First-principles data

Ta2CAs [P63/mmc] was studied in DFT (r2SCAN), where its formation energy equals -0.67 eV/atom. Hf3SiN2 [P63/mmc] was studied in DFT (r2SCAN), where its volume equals 13.6 Å³/atom. PbFCl-type barium fluorobromide (spin polarization neglected) was studied in r²SCAN+rVV10, where its formation energy equals -3.48 eV/atom. Gd3AlC [Pm-3m] was studied in DFT (r2SCAN), where its shear modulus equals 58 GPa and its Young's modulus equals 139 GPa.